First-principles data

Crystal, Functional, Inverse radiative decay rate [ns]
"−1 charge state of NV in diamond at a lattice strain of (−0.5, −0.5, 0)%", ΔSCF r2SCAN with transition dipole from the orbitals, 19.3